Computed values

formula & case & theory & remark & binding energy (positive if bound) relative to 2 separate atoms of interstitial H 5.4 Å into the amorphous SiO2 (Fermi level at the VBM of Si) [eV] & binding energy (positive if bound) relative to 2 separate atoms of interstitial H 5.4 Å into the amorphous SiO2 (Fermi level at mid-gap of Si) [eV] & binding energy (positive if bound) relative to 2 separate atoms of interstitial H 5.4 Å into the amorphous SiO2 (Fermi level at the CBM of Si) [eV] \\
\hline
O vacancy with added 2 H near the interface of SiO2 on Si(001) (model 3) & in the amorphous SiO$_{2}$, 1.8 Å away from interface 1 & r2SCAN & one site in one model; its depth differs with its charge; not checked against measurements & 2.46 & 3.22 & 3.98 \\